Calculated properties

| Crystal | Space group | Theory | net magnetization [μB per atom] |
|---|---|---|---|
| triclinic Hg2InSe3I | P1 | r²SCAN+rVV10 | 0.00 |